At the PBEsol on HSE06 geometries level, Fe substituting for Al in wurtzite aluminum nitride in P6_3mc (charge -1, spin 2, about Cs symmetry, nucleus: Al with 4 N at 1.84 to 1.91 Å, 3.1 Å from the atom with the most spin, mean of 2 alike) (remark: not a gapped ground state in this method) shows a quadrupole coupling eQVzz/h of ²⁷Al of -4.13 MHz and a net spin on the atom (in its Voronoi cell) of 0.013 electrons.